Computed values

Crystal & Method & Hirshfeld stockholder charge of the first reactant's niobium atom [e] & Reacting H-N bond distance in reactant 2 [Å] & Second-reactant Mayer bond order for the H–N bond that undergoes reaction \\
\hline
addition reaction Nb((CH3)3CN)(N(CH3)2)3(g) + NH3(g) → Nb((CH3)3CNH)(N(CH3)2)3(NH2)(g) & ωB97X-D3(BJ) & 0.78 & 1.01 & 1.00 \\